{"formula": "cubic BaFeO3", "sg": "Pm-3m", "case": "-1.2% uniaxial strain along [111]", "xc": "SCAN", "D(E) averaged from about 0.2 eV below to about 0.2 eV above E_F [states/eV per atom]": 0.137, "degree of spin polarisation around E_F [%]": 58.84, "largest local spin magnetic moment μ_spin [μ_B]": 3.440}